wurtzite cadmium telluride(101̄0) surface, 12.1 Å thick film by DFT (PBE) -> specific surface energy 0.2 J/m^2
MnCo₂Ge(110) surface (space group Fm3̄m), 6.0 Å thick film by DFT (PBE) (remark: doubtful: it includes the strain energy of another functional's geometry) -> specific surface energy 2.1 J/m^2